{"compound": "amorphous In-Zn oxide (In:Zn = 1:3)", "system": "O atom (neighbours Zn at 1.92 Å (which has 4 O), Zn at 1.94 Å (4 O), In at 2.08 Å (5 O), Zn at 2.08 Å (4 O); 2.96 Å from the defect) at an O vacancy holding one H (charge +1; as H on metal; the missing O was bonded to 1 In and 3 Zn; nearest metals Zn at 1.8 Å, In at 2.1 Å, Zn at 2.5 Å, Zn at 2.6 Å and Zn at 2.9 Å)", "method": "LAK ΔSCF on r2SCAN geometries", "remark": "not checked against measurements; a learned potential made the glass; without the cell's charged background, about 0.2 eV higher per unit of positive charge", "O 1s BE shift vs. mean O BE of the defect-free film [eV]": 0.50}
{"compound": "non-crystalline HfO₂ layer over a non-crystalline InGaZn₄O₇ underlayer", "system": "O atom (bonded to 1 H at 0.96 Å, 2 Zn at 2.10 to 2.14 Å and 1 In at 2.28 Å; bonded to the added H; 2.5 Å into the amorphous InGaZn4O7 from the interface) at an O vacancy with added 2 H (charge +4; 1.0 Å into the amorphous InGaZn4O7 from the interface) in a stack", "method": "r2SCAN ΔSCF on HSE06 geometries", "remark": "atoms' shifts narrowly missed their lab check; one small model of the interface; includes a wider rearrangement of the stack; the passivant doesn't stay bonded at the defect", "core-level shift (CLS) of O 1s from its mean binding energy inside the pristine (defect-free) amorphous InGaZn₄O₇ [eV]": 2.11}
{"compound": "amorphous Ga-Zn oxide (Ga:Zn = 1:1)", "system": "O atom (neighbours Ga at 1.89 Å (which has 4 O), Ga at 1.97 Å (4 O), Zn at 1.97 Å (4 O), Zn at 2.29 Å (4 O); 2.53 Å from the defect) at an O vacancy holding one H (charge +1; as H on metal; the missing O was bonded to 1 Ga and 3 Zn; nearest metals Zn at 1.7 Å, Zn at 2.0 Å, Ga at 2.1 Å, Zn at 2.9 Å and Ga at 3.4 Å)", "method": "r2SCAN ΔSCF", "remark": "not checked against measurements; a learned potential made the glass; without the cell's charged background, about 0.2 eV higher per unit of positive charge", "O 1s BE shift vs. mean O BE of the defect-free film [eV]": -0.07}
{"compound": "amorphous SiO₂ with 4.1 OH groups/nm²", "system": "O atom (in C2H7O3Si; bonded to H and Si; donating an H bond to O) of the adsorbed product of the step O-Si(OMe)3* + H2O → O-Si(OH)(OMe)2* + MeOH (earlier: Si(OMe)4 binds at O-H and loses OMe as MeOH), adsorbed at an areal density of 0.69/nm²", "method": "HSE06 ΔSCF on r2SCAN+rVV10 geometries", "remark": "not checked against measurements; one small patch, and a learned potential made the glass; the surface is metastable, as it has a lower form; the product may have lower forms", "XPS chemical shift of O 1s vs. O bonded to 2 H in H₂O(g) [eV]": -1.92}
{"compound": "bare Pd(111)", "system": "O atom (in OH; bonded to H, and to 3 Pd of the surface) of the adsorbed product of the step H2O → OH* + H* (H2O dissociates at a bond to H), coverage 0.95 per nm²", "method": "PBEsol ΔSCF on r2SCAN+rVV10 geometries", "remark": "not checked against measurements; the product may have lower forms", "shift in O 1s core ionisation energy (binding energy plus adsorbate-free surface work function) relative to oxygen attached to 2 H in H₂O gas [eV]": -3.81}
{"compound": "layer of (001)-oriented m-HfO₂ with an amorphous SiO₂ underlayer", "system": "O atom (bonded to 4 Hf at 2.07 to 2.35 Å; 2.6 Å from the defect's centre; 2.4 Å into the monoclinic HfO2 from the interface) at an O vacancy (charge +2; 3.5 Å into the monoclinic HfO2 from the interface) in a stack", "method": "r2SCAN ΔSCF on HSE06 geometries", "remark": "atoms' shifts narrowly missed their lab check; one small model of the interface; atoms move off their sites; the defect has rebonded away from its first site", "O 1s CLS vs. the same atom with the defect absent [eV]": 0.70}
{"compound": "nitrided SiO2 on the polar faces of 4H-SiC", "system": "O atom (bonded to 1 C at 1.43 Å and 1 Si at 1.62 Å with an angle of 137°; 2.6 Å from the defect's centre; 0.6 Å into the amorphous SiO2 from the interface at the C face (000-1) of 4H-SiC) at interstitial H (charge +1; 0.1 Å into the amorphous SiO2 from the interface at the C face (000-1) of 4H-SiC) in a stack", "method": "r2SCAN ΔSCF on HSE06 geometries", "remark": "atoms' shifts narrowly missed their lab check; one small model of the interface", "core-level shift (CLS) of O 1s from its mean binding energy inside the pristine (defect-free) amorphous SiO₂ [eV]": 0.24}
{"compound": "amorphous Ta₂O₅ with 4.7 OH groups/nm²", "system": "O atom (in C3H8AlO2; bonded to H and Al) of the adsorbed product of the step O-AlMe(OiPr)* + H2O → O-Al(OH)(OiPr)* + CH4 (earlier: AlMe2(OiPr) monomer binds at O-H and loses Me as CH4), adsorbed at an areal density of 0.79/nm²", "method": "HSE06 ΔSCF on r2SCAN+rVV10 geometries", "remark": "not checked against measurements; one small patch, and a learned potential made the glass; the surface is metastable, as it has a lower form; the product may have lower forms", "XPS chemical shift of O 1s vs. O bonded to 2 H in H₂O(g) [eV]": -4.05}
{"compound": "β-gallium oxide", "system": "Re(Ga), charge +4, on the Ga site with 4 O at 1.84 to 1.87 Å, atom: O with 1 Re at 1.74 Å, 1.7 Å from the defect", "method": "PBEsol ΔSCF on r2SCAN geometries", "remark": "such values missed their lab check; less sure, as charge may have moved towards the hole", "O 1s XPS chemical shift vs. the equivalent site in the defect-free crystal [eV]": 2.58, "O 1s XPS chemical shift vs. the mean of all oxygen sites in the defect-free crystal [eV]": 2.69}
{"compound": "clean (001)-oriented monoclinic HfO₂ surface", "system": "O atom (bonded to C, and to Hf of the surface) of intact adsorbed CO, adsorbed at an areal density of 0.95/nm²", "method": "r2SCAN ΔSCF on r2SCAN+rVV10 geometries", "remark": "not checked against measurements; the surface is metastable, as it has a lower form; a bond of the surface opens", "O 1s core-electron binding energy shift (ΔCEBE) relative to O bound to C in an isolated CO molecule [eV]": -4.66, "initial-state contribution to the O 1s core-level shift relative to O bonded to C in gas-phase CO [eV]": -1.24, "O 1s core-level shift minus its initial-state part, relative to O bonded to C in gas-phase CO [eV]": -3.42}
{"compound": "non-crystalline In-Zn oxide of metal composition In:Zn = 1:1", "system": "O atom (of a hydroxyl; neighbours Zn at 2.13 Å (which has 4 O), In at 2.24 Å (6 O), In at 2.40 Å (5 O); H at 0.990 Å; 0.99 Å from the defect) at interstitial H (charge +1; as a hydroxyl; nearest metals Zn at 2.2 Å, In at 2.6 Å, In at 2.7 Å, In at 2.7 Å and In at 2.9 Å)", "method": "HSE06 ΔSCF on r2SCAN geometries", "remark": "a learned potential made the glass; without the cell's charged background, about 0.2 eV higher per unit of positive charge", "O 1s BE shift vs. mean O BE of the defect-free film [eV]": 1.27}
{"compound": "non-crystalline In-Ga oxide of metal composition In:Ga = 1:5", "system": "O atom (of a hydroxyl; neighbours Ga at 1.98 Å (which has 6 O), In at 2.23 Å (7 O); H at 0.964 Å; 0.96 Å from the defect) at interstitial H (charge -1; as a hydroxyl; nearest metals Ga at 2.6 Å, In at 2.7 Å, Ga at 2.8 Å, Ga at 3.1 Å and Ga at 3.2 Å)", "method": "HSE06 ΔSCF on r2SCAN geometries", "remark": "a learned potential made the glass; metals trap two of the electrons, and in HSE06 such forms are almost never as stable as charge +1; includes a lasting rearrangement of the glass; without the cell's charged background, about 0.2 eV higher per unit of positive charge", "O 1s BE shift vs. mean O BE of the defect-free film [eV]": 0.65}